Simulation summary

## W(110), with half a layer of O in threefold hollows (2×1) versus methylated amorphous SiO2 (a model of SiOCH), with 2.8 Si-CH3 and 1.4 OH per nm², initial uptake of bis(ethylcyclopentadienyl)ruthenium with no inhibitor, precursor supplied at 10 Pa
transition-state theory on r2SCAN+rVV10 (no better than guessing on published processes) results
remark: this method missed its lab check on sticking probabilities; first steps on ideal surfaces, not a film's selectivity; one patch of a glass that a learned potential made; the limits are for a further step that takes 1 s or no time; the slab may have a lower form; this approach missed its lab check on selectivity; uptake on O-covered W may be too high; uptake on SiOCH may be too high
lower limit of log10 of the uptake rate on oxygen-covered tungsten over that on SiOCH at 150 °C: 18.8
upper limit of log10 of the uptake rate on O-covered W over that on SiOCH at 150 °C: 22.8

## non-crystalline HfO$_{2}$ with an areal fluorine density of 6.7 atoms nm⁻², reaction Hf(NMe2)4 → Hf(NMe2)3* + NMe2* (Hf(NMe2)4 = tetrakis(dimethylamido)hafnium), 10 Pa gas pressure, 1.19 nm² cell
transition-state theory on r2SCAN+rVV10 results
remark: this method missed its lab check on sticking probabilities; a lower path may exist; one patch of a glass that a learned potential made; the product can fall back, so it assumes a further step that takes 1 s; the saddle may be that of another motion; the slab has a lower form
log10(net TOF / s⁻¹) at 150 °C, without competing reactions: -0.4
log10(net TOF / s⁻¹) at 250 °C, without competing reactions: 2.3
log10(net TOF / s⁻¹) at 350 °C, without competing reactions: 2.4
log10(net TOF / s⁻¹) at 450 °C, without competing reactions: 2.0

## wurtzite CoO(0001) with 5.7 bridging OH per nm² (a model of cobalt's native oxide), reaction O-H* + Hf(NO3)4 → O-Hf(NO3)3* + HNO3, 1.40 nm² cell, gas at 10 Pa
transition-state theory on rev-vdW-DF2//r2SCAN+rVV10 results
remark: this method missed its lab check on sticking probabilities; a lower path may exist; includes a rearrangement of the surface; the adsorbed molecule has a nearly broken bond; this method nearly closes the oxide's gap; with estimated vibrations
log10 of the surface reaction rate constant relative to the adsorbed state, k in s⁻¹, T = 250 °C: -0.2

## dried amorphous SiO$_{2}$ with 1.4 × 10¹⁴ free OH/cm² and strained, exposed surface Si, bis(ethylcyclopentadienyl)ruthenium adsorbed on a full inhibitor layer of (dimethylamino)trimethylsilane (bound by SiMe3(NMe2) → SiC3H9* + C2H6N*; 0.7 per nm²), 1.45 nm² periodic slab model
ωB97M-V//r2SCAN+rVV10 results
remark: not checked against measurements; one patch of a glass that a learned potential made; the slab has a lower form
E$_{ads}$ of the molecule (negative = bound): -1.14 eV

## bare TiN(100), H2 adsorbed on a full inhibitor layer of pyrrole (bound by pyrrole → C4H4N* + ½ H2; 3.9 per nm²), 1.78 nm² cell
optB88-vdW//r2SCAN+rVV10 results
remark: r2SCAN+rVV10 missed its lab check on layers' densities and losses; includes a rearrangement of the surface
E$_{ads}$ of the molecule (negative = bound): -0.12 eV

## Ru(0001) surface covered by a quarter monolayer of oxygen on hcp sites in a (2×2) pattern, reaction Hf(OtBu)4 → Hf(OtBu)3* + OtBu* (Hf(OtBu)4 = tetrakis(tert-butoxo)hafnium), 10 Pa gas pressure, 1.76 nm² cell
transition-state theory on rev-vdW-DF2//r2SCAN+rVV10 results
remark: this method missed its lab check on sticking probabilities; the saddle covers only part of the step; the saddle may be that of another motion
base-10 logarithm of the reverse rate coefficient in s⁻¹ at 250 °C: 1.1

## Si(100)-(2×1) surface with one NH$_{2}$ and one H per dimer and all NH$_{2}$ groups aligned on one side of the row, reaction Si-H* + Hf(NEtMe)4 → Si-Hf(NEtMe)3* + HNEtMe (Hf(NEtMe)4 = tetrakis(ethylmethylamido)hafnium), 10 Pa gas pressure, 1.18 nm² cell
transition-state theory on rev-vdW-DF2//r2SCAN+rVV10 results
remark: this method missed its lab check on sticking probabilities; a lower path may exist; crowded by its periodic images; with estimated vibrations
log10(net TOF / s⁻¹) at 150 °C, without competing reactions: -6.8
log10(net TOF / s⁻¹) at 250 °C, without competing reactions: -6.5
log10(net TOF / s⁻¹) at 350 °C, without competing reactions: -6.2
log10(net TOF / s⁻¹) at 450 °C, without competing reactions: -6.1

## amorphous Si$_{3}$N$_{4}$ slab terminated by F (4.3 per nm²) and NH (4.3 per nm²), reaction N-H* + Hf(NEtMe)4 → N-Hf(NEtMe)3* + HNEtMe (Hf(NEtMe)4 = tetrakis(ethylmethylamido)hafnium), 1.16 nm² periodic slab model
HSE06-D3(BJ)//r2SCAN+rVV10 results
remark: not checked against measurements; its edge-sharing tetrahedra may be unusually reactive; one patch of a glass that a learned potential made; the slab has a lower form
energy of the adsorbed products relative to the separated reactants: -1.72 eV
reaction energy between isolated reactants and isolated products: -1.29 eV
energy cost of desorbing the volatile by-product: 0.44 eV